Computed values

| Crystal | Symmetry | Functional | Remark | Result |
|---|---|---|---|---|
| NaIBr6 | R-3, No. 148 | r²SCAN-L | - | computed smallest direct gap 1.726 eV |
| WHf3Te8 | P-6m2 | optB88-vdW | without LO-TO splitting | highest zone-center phonon frequency 199 cm-1 |